Computed values

formula	symmetry	system	method	remark	result
gas-phase dissociative electron attachment e⁻ + ZrMeCl3 → ZrCl3⁻ + CH3	-	-	r2SCAN-D4//ωB97X-D3(BJ)	not checked against measurements; a ground state's spin is unsure	thermochemical threshold at 0 K 1.56 eV
bare β-Ga2O3(010)	-	top Ga atom (originally bonded to 3 O) carrying 1 tfac (the surface has 1 H on its O atoms; tfac = trifluoroacetylacetonate), 1.37 nm² cell	r2SCAN+rVV10	the surface is metastable, as it has a lower form	Bader charge of the Ga atom 2.00 e; total ligand charge by Bader partitioning -0.67 e; Δz of the Ga atom (positive outward) 0.42 Å; minimum Ga-surface bond length 1.82 Å; number of surface bonds retained by the Ga atom 3
reduced-density amorphous InGaZnO₄ (ρ = 4.75 g cm⁻³)	-	O atom (neighbours Ga at 1.88 Å (which has 4 O), In at 2.03 Å (5 O), In at 2.11 Å (3 O); 3.15 Å from the defect) at an O vacancy (charge 0; the missing O was bonded to 1 In and 2 Ga; nearest metals In at 1.6 Å, Ga at 1.6 Å, Ga at 2.5 Å, Ga at 3.3 Å and Ga at 3.6 Å)	r2SCAN	such values missed their lab check; a learned potential made the glass; includes a lasting rearrangement of the glass	electric quadrupole coupling constant C_Q of the O-17 nucleus 4.90 MHz; electric-field-gradient (EFG) asymmetry η 0.41
Chevrel-phase YMo₆Se₈	-	cell and coordinates from the r²SCAN meta-GGA	r2SCAN + Boltzmann transport with a constant mean free path	this method missed its lab check; the mean Hall coefficient's sign depends on the scattering that is assumed; the bands' parts of the mean Hall coefficient nearly cancel, so unequal scattering could change even its sign; so anisotropic that a polycrystal's value can lie far from the mean	ordinary Hall coefficient for B ∥ a and ωcτ ≪ 1 at 295 K (RH < 0 for electrons) 10.1 ×10⁻¹⁰ m³/C; ordinary Hall coefficient R0 in the low-field limit (T = 295 K, H ∥ c, negative for electrons) -21.4 ×10⁻¹⁰ m³/C; direction-averaged ordinary low-field Hall coefficient RH at 295 K (negative for electrons) -0.373 ×10⁻¹⁰ m³/C
gas-phase dissociative ionization e⁻ + AlMe(OEt) → AlMe + OEt⁺ (rearranged) + 2 e⁻	-	-	PBE0-D3(BJ)//ωB97X-D3(BJ)	not checked against measurements	thermochemical threshold at 0 K 9.69 eV
AlN (wurtzite), Zn content 16.7% and Ti content 16.7% of cation sites	-	(0001) film, +1% biaxial strain, one Al₃₂Zn₈Ti₈N₄₈ SQS	r2SCAN+rVV10	not checked against measurements	piezoelectrically stiffened longitudinal sound velocity along the c axis 8.86 km/s
IrAl film grown by thermal ALD from successive IrF₆, AlI₃ and H₂ exposures, in that order, on Al/Ir-terminated IrAl(110)	-	doses: 10 Pa for 2 s then 100 Pa for 10 s then 100 Pa for 10 s, with 5 s purges	a mean-field microkinetic model on rev-vdW-DF2 (worse than guessing on published processes)	this model missed its lab check; saturation is unsure, as dense layers rebuild the surface; the precursor may go on decomposing, so the real window may end far lower; the film may be impure; by-products leave only because the model's crowding weakens their binding; the window has gaps; a dose's limit may be the assumed depth at some temperatures; near this end, the outcome rests on a by-product's vapour pressure, which is very unsure	atomic layer deposition window, upper temperature (scanned 50–400 °C) 400 °C
CClBr₂ + Cl⁻ channel of DEA to gaseous CCl₂Br₂	-	-	ωB97M-V//ωB97X-D3(BJ)	not checked against measurements	thermochemical threshold at 0 K -0.65 eV
electron-induced loss of a singly charged oxygen cation from gas-phase TaO(OH) leaving neutral Ta(OH) and 2 free electrons	-	-	CCSD(T)//ωB97X-D3(BJ)	not checked against measurements; spin-contaminated	thermochemical threshold at 0 K 21.68 eV
gas-phase dissociative electron attachment e⁻ + GaMe2(AsH3) → GaMe2⁻ + AsH3	-	-	CCSD(T)//ωB97X-D3(BJ)	not checked against measurements	thermochemical threshold at 0 K -0.85 eV
the reaction HBr* → Br* + H* on Si/Ti-terminated C54-TiSi2(131) (axes a < b < c)	-	-	optB88-vdW//rev-vdW-DF2	the same calculation in rev-vdW-DF2 missed its lab check; the saddle is mainly another motion than the bond's breaking	forward activation barrier from the adsorbed reactant 0.03 eV; saddle-point energy with respect to the gaseous reactant -0.21 eV
coherently strained Ir on Pt(100)	-	-	r2SCAN+rVV10	-	biaxial misfit strain relative to the film's own fcc (100) plane (tensile positive) 2.4 %
polar orthorhombic (Pca21) HfO2 with Ti on 12.5% of the cation sites	-	(111) film at 0% biaxial strain, one quasi-random Hf28Ti4O64 cell, single domain, axis 1 the long one and 3 along the polarization as counted from fluorite	r2SCAN	not checked against measurements	elastic stiffness constant C44 89 GPa; elastic stiffness constant C55 74 GPa; elastic stiffness constant C66 125 GPa
gas-phase dissociation Sb(OMe)⁺ → Sb + OCH3⁺ (rearranged)	-	-	ωB97M-V//ωB97X-D3(BJ)	not checked against measurements	0 K dissociation energy 1.94 eV
gas-phase dissociation AlH2(nPr)⁻ → AlH2 + nPr⁻	-	-	ωB97M-V//ωB97X-D3(BJ)	not checked against measurements	0 K dissociation energy 3.55 eV
Al2NiSc	Cmcm	averaged over orientations, single crystal with fully diffuse surfaces	RPBE + a Boltzmann size-effect model	not checked against measurements; its bulk resistivity comes from a calculation that missed its lab check	resistivity of a 5 nm wide square wire at 295 K 59.9 uOhm cm; resistivity of a 10 nm wide square wire at 295 K 40.6 uOhm cm; resistivity of a 20 nm wide square wire at 295 K 30.9 uOhm cm; resistivity of a 50 nm wide square wire at 295 K 25.3 uOhm cm
Mo(111) with adsorbed MoCl₅	-	-	RPBE//rev-vdW-DF2	the same calculation in rev-vdW-DF2 missed its lab check; some starts fell apart, so it may be short-lived	E_ads (negative if bound) -4.98 eV; E_form (ref. Mo(s), HCl(g), H₂(g)) -5.47 eV
Cl on O's site in amorphous In-Ga-Zn oxide (In:Ga:Zn = 1:1:4)	-	at an O site originally bonded to Ga at 1.82 Å, Zn at 1.90 Å, Zn at 1.94 Å	r2SCAN	a learned potential made the glass; not checked against measurements; one site in one model	O vacancy filling energy relative to ½Cl₂ (q = 0 empty, q = +1 filled, EF at the CBM, negative if exothermic) -2.46 eV; O vacancy filling energy relative to ½Cl₂ (q = +2 empty, q = +1 filled, EF at the CBM, negative if exothermic) -2.61 eV
neutral Co atom interacting with a neutral W atom in vacuum	-	lowest electronic state found, relative to the separated-atom limit	scalar-relativistic CCSD(T)	not checked against measurements; lacks spin-orbit coupling, which matters here; less sure, as one determinant describes the pair poorly	potential energy of interaction with the atoms 2 Å apart -0.918 eV
clean copper (111) surface	-	dichlorobis(cyclopentadienyl)hafnium adsorbed on a full inhibitor layer of butanethiol (bound by BuSH → C4H9S* + ½ H2; 6.1 per nm²), less one molecule per cell,, lateral cell area: 1.48 nm²	r2SCAN+rVV10	-	d(Cl_mol···H_inh), shortest 2.79 Å; Δz of the precursor's Hf from the undisturbed layer's top heavy atom, positive above it 2.3 Å; net Bader charge of the adsorbed molecule 0.01 e
the reaction AlH2(Me-amd)* → AlH(Me-amd)* + H* on Ir(111)	-	Me-amd: N,N'-dimethylacetamidinate	harmonic transition-state theory on RPBE//rev-vdW-DF2	a bond is so stretched that an adsorbate may be little more than its pieces	log10(kf/s⁻¹) at 200 °C 12.5; log10(kf/s⁻¹) at 300 °C 12.7; log10(kf/s⁻¹) at 400 °C 12.8; 300 °C reverse rate constant per site at unit coverages, log10(k/s⁻¹) 12.7
Si₄₆N₃₂C₂₆H₂₈ model of a-SiCN:H at 21 at% H	-	one H2O molecule, saddle point at one simulation cell's bottleneck, Si11C5N6 ring, centered 1.71 Å from the closest atom of the pristine glass, closest contact H···H = 1.60 Å	r2SCAN+rVV10	the glass is a bond-switching model; for the intact gas, which may also react with the glass	harmonic wavenumber ν̃ of the 7th highest guest mode in a rigid glass matrix 320 1/cm; harmonic wavenumber ν̃ of the 8th highest guest mode in a rigid glass matrix 160 1/cm
adsorbed SiF₄ on Ni–Si-terminated NiSi(010) (lattice constants ordered b < a < c)	-	-	rev-vdW-DF2	this method missed its lab check	E_ads (negative if bound) -0.20 eV; formation energy referenced to gas-phase HF, SiH₄ and H₂ -5.35 eV
transition state of the gas-phase protolysis Rh(EtCp)(CO)2 + HI → RhI(CO)2 + EtCpH	-	singlet path; EtCpH: 1-ethylcyclopentadiene	ωB97X-D3(BJ)	-	imaginary frequency magnitude 1178 1/cm; sum of Hirshfeld atomic charges Σq over the fragment from reactant 1 0.40 e
zinc-blende GaAs	F-43m	F on As's site, charge +1, spin 1/2, about Cs symmetry, nucleus: As with 4 Ga at 2.45 Å, 6.19 Å from the atom with the most spin, mean of 2 alike	r2SCAN on HSE06 geometries	this charge is never the stable one; the isotropic part lacks core polarization; in a test radical the isotropic part was over 25% off the all-electron value	isotropic hyperfine coupling to arsenic-75 43.6 MHz; ⁷⁵As anisotropic hyperfine constant b (A∥ = a + 2b) 6.21 MHz
bare (110) face of NiAl	-	N atom (bonded to 2 Ni and 3 Al of the surface) of adsorbed atomic N, adsorption density 1.08 nm⁻²	PBEsol ΔSCF on r2SCAN+rVV10 geometries	its lab check passed, but had no case like this; a bond of the surface opens	Fermi-referenced N 1s XPS binding energy calibrated to a single measured peak 396.97 eV
gaseous MnCl	-	name: manganese monochloride	ωB97M-V//ωB97X-D3(BJ)	-	contribution of manganese 4s atomic orbitals to the molecular orbital that loses an electron on vertical ionization 71 %; contribution of chlorine 3p atomic orbitals to the molecular orbital that loses an electron on vertical ionization 14 %; ionized-orbital character not attributable to occupied free-atom shells (vertical ionization) 12 %; root-mean-square radius of the orbital emptied on vertical ionisation 1.9 Å
amorphous In-Ga-Zn-O (In:Ga:Zn = 5:1:3)	-	In atom (neighbours O at 2.10, 2.11, 2.12, 2.12 and 2.17 Å; nearest metal In at 3.03 Å), pristine, quenched model 2	LAK ΔSCF on r2SCAN geometries	not checked against measurements; a learned potential made the glass	ΔEB(In 3d) with respect to the pristine-film In average -0.04 eV
H-terminated Si(111) (one H per surface Si atom)	-	etch step (*Si)SiHCl2 + HCl(g) → *SiH + SiHCl3(g) (HCl breaking the last Si-Si back bond), periodic slab with a lateral area of 1.15 nm²	r2SCAN+rVV10	its k-points omit Γ, so the gap may be too wide	E_LUMO − E_vac of the slab (after the step, any gaseous product desorbed) -3.62 eV
AlN	P6₃mc	(0001) intrinsic stacking fault with ...ABABCACA... stacking, stretched by 3% perpendicular to the plane, with the work term for that constant stress included	r2SCAN	-	excess volume per unit fault area, ΔV/A 0.045 Å; electron potential-energy step across the fault, towards the cation face -0.415 eV
Ru(0001) with adsorbed N₂O	-	-	rev-vdW-DF2	some starts fell apart, so it may be short-lived	change in zero-point energy upon adsorption -0.04 eV; net Bader charge of the adsorbate -1.16 e; ΔΦ_ads at an area of 1.02 nm² per adsorbate 0.33 eV; maximum harmonic vibrational wavenumber of the adsorbate 849 1/cm
WSi2	I4/mmm	slip by 1/2[1-11] on (110), between atomic planes 2.26 Å apart, under 2% tensile biaxial strain in the plane	LDA on r2SCAN geometries	not checked against measurements	γus (normal relaxation only) 2283 mJ/m²